formula, symmetry, functional, mean distance d_avg of the 8 nearest atoms from the P site [Å]
Ba5BiPO2, Cm, HSE, 3.445